{"formula": "Ti5VC2N4", "sg": "Cm", "case": "W-for-Ti substitution (W(Ti)) (site 4 of 5), sublattice concentration 1/15", "xc": "hybrid DFT (HSE06)", "remark": "doubtful: it includes the strain energy of another functional's geometry", "substitution energy E_sub [eV]": 4.0}
{"formula": "CoAuCuSn3", "sg": "P-3m1", "case": "Pd substituting for Cu, 1 in 6", "xc": "r2SCAN+rVV10", "near-Fermi-level density of states (DOS, window half-width ≈ 0.4 eV) [states/eV per atom]": 0.484}
{"formula": "(110) K3NbSe2Te2 surface", "sg": "Fmm2", "case": "film 12.1 angstroms in thickness", "xc": "DFT (r2SCAN)", "ionization potential (IP) [eV]": 5.4}
{"formula": "In2GaSb3", "sg": "C2/m", "case": "Cd-for-Ga substitution (Cd(Ga)), sublattice concentration 1/4", "xc": "DFT (LDA)", "remark": "doubtful: it includes the strain energy of another functional's geometry", "substitution energy E_sub [eV]": 0.0}